Calculated properties

Ba2Sr2Sb2O [I4/mmm]; mTASK; calculated largest spacing between adjacent energy levels near the Fermi level 1.882 eV; calculated energy gap between occupied and unoccupied states 1.882 eV
Pb2CdSe3 [P-3m1]; HSE06; calculated largest spacing between adjacent energy levels near the Fermi level 0.951 eV; calculated energy gap between occupied and unoccupied states 0.951 eV
gold copper germanide (Au4Cu4Ge) [I4/mmm], (001) facet, 7.5 Å thick film; HSE06 (remark: doubtful); work function 4.80 eV
Mg-La-Cu compound MgLa4Cu [P4/mmm], (101) facet, 10.6 Å thick film; PBEsol; γ_surf 0.93 J m⁻²
CoRh3As4P4 [P1]; HSE06; calculated electronic band gap 0.72 eV
PtCu2 [P-3m1], (10-10) surface, 11.6 Å film; EAM (force field); γ_surf 2.31 J m⁻²
Ti-Ta-W-Al compound TiTaWAl [P4mm], (110) facet, 9.2 Å thick film; PBEsol; γ_surf 2.47 J m⁻²
titanium antimonide (Ti3Sb) [I4/mcm]; HSE06 (remark: doubtful: it includes the strain energy of another functional's geometry); ΔEf -0.37 eV per atom
Ti-Rh compound Ti2Rh [I4/mmm], Au_Ti center, site fraction 1/18; rMS-RPBEl; mean density of states in a window of roughly ±0.4 eV centred on EF 0.726 states/eV per atom
Hf-Fe-Ga compound Hf5Fe4Ga [P4/mmm]; r²SCAN; mean density of states in a window of roughly ±0.2 eV centred on EF 0.553 states/eV per atom; maximum atom-resolved spin moment 1.336 μ_B
Sc-Nb-Pt compound Sc2NbPt9 [P4/mmm], Hf_Sc center, site fraction 1/4; PBEsol; cell parameter a 3.958 Å; c 11.88 Å; ⟨d⟩ from the doped site to its 12 NNs 2.812 Å; relative change in volume per atom 0.459 %
ruthenium zinc silicide (RuZn2Si) [P6_3/mmc]; BEEF-vdW (remark: doubtful: it includes the strain energy of another functional's geometry); ΔEf -0.20 eV per atom